Q: What does PET-OMat-S (machine-learned potential) give for Al₂In₂As₃Sb (R3m, No. 160)?
A: The bulk elastic modulus is 50 GPa.

Task: estimate the r2SCAN+rVV10 result for dinickel germanide (P6̄2m, No. 189).
Answer: formation energy per atom -0.3 eV atom⁻¹
Experiment gives Ni2Ge (Pnma) a formation enthalpy of -26.3 kcal/mol (298 K).

Q: What does GAM give for AlGa₂P₃ (C222, No. 21)?
A: The calculated direct band gap is 2.158 eV.

Q: What does DFT-PBEsol give for SnC (P3m1) (remark: without LO-TO splitting)?
A: The maximum zone-center phonon frequency (no LO-TO splitting) is 648 cm⁻¹.